First-principles data

| Crystal | Symmetry | System | Functional | Specific surface energy [J/m2] |
|---|---|---|---|---|
| Sm2SrS2F4 | P-4m2, #115 | (001) surface plane | r2SCAN | 0.61 |
| Zr2TlBBr2 | P-3m1, #164 | (0001) surface plane | r2SCAN | 0.14 |